Compound & Space group & Case & Method & Result & experimental value \\
\hline
N5 Nb2 Ti3 & #166 & - & LDA & unit-cell parameter a 2.991 Å; lattice constant c 37.20 Å; density ρ 6.905 g cm⁻³; ⟨d_NN⟩ 2.109 Å; shortest Nb–neighbor distance in the first coordination shell 2.177 Å; maximum distance from Nb to its first-shell neighbors 2.178 Å & - \\
Lu1 O8 V2 Y1 & #119 & - & GGA-PBE & unit-cell parameter a 7.099 Å; lattice constant c 6.268 Å; density ρ 5.192 g cm⁻³; ⟨d_NN⟩ 1.810 Å; shortest O–neighbor distance in the first coordination shell 1.714 Å; maximum distance from O to its first-shell neighbors 1.718 Å & - \\
Bi3 Sb1 Te6 & #6 & - & PBE+D3(BJ) & unit-cell parameter a 7.552 Å; unit-cell edge length b 4.356 Å; lattice constant c 10.40 Å; density ρ 7.575 g cm⁻³; ⟨d_NN⟩ 3.065 Å; lattice parameter β (conventional cell) 104.0 deg & - \\
Pb2HgSe3 & P-3m1 & - & GGA-PBE & unit-cell parameter a 4.317 Å; lattice constant c 10.40 Å; density ρ 8.424 g cm⁻³; ⟨d_NN⟩ 3.013 Å; shortest Se–neighbor distance in the first coordination shell 2.942 Å; maximum distance from Se to its first-shell neighbors 3.088 Å & - \\
Bi2Se3 & - & sheet & GGA-PBE & unit-cell parameter a 4.179 Å; ⟨d_NN⟩ 2.922 Å; distance between the outermost atomic planes 7.040 Å & - \\
C1 Ge2 Si1 & #187 & - & r²SCAN+D3(BJ) & unit-cell parameter a 3.655 Å; lattice constant c 7.572 Å; density ρ 3.513 g cm⁻³; ⟨d_NN⟩ 2.110 Å; shortest Ge–neighbor distance in the first coordination shell 2.110 Å; maximum distance from Ge to its first-shell neighbors 2.110 Å & - \\
Al1 O3 Y1 & #155 & -2% equibiaxial strain in (0001) & r²SCAN & unit-cell parameter a 5.241 Å; lattice constant c 14.05 Å; density ρ 4.886 g cm⁻³; ⟨d_NN⟩ 1.990 Å; shortest Y–neighbor distance in the first coordination shell 2.121 Å; maximum distance from Y to its first-shell neighbors 2.370 Å & unstrained Al1 O3 Y1 (perovskite, Pnma): density 5.35 g/cm³ (from unit-cell volume) \\
MnTiO3-II & - & under an applied pressure of 4 GPa & r²SCAN & unit-cell parameter a 5.147 Å; lattice constant c 13.67 Å; density ρ 4.792 g cm⁻³; ⟨d_NN⟩ 1.910 Å; shortest Mn–neighbor distance in the first coordination shell 2.075 Å; maximum distance from Mn to its first-shell neighbors 2.235 Å & MnTiO3 (II, R3c) at ambient pressure: a = 5.205, c = 13.699 Å (298 K); MnTiO3 (LiNbO3 structure (MnTiO3-II), R3c) at ambient pressure: density 4.68 g/cm³ \\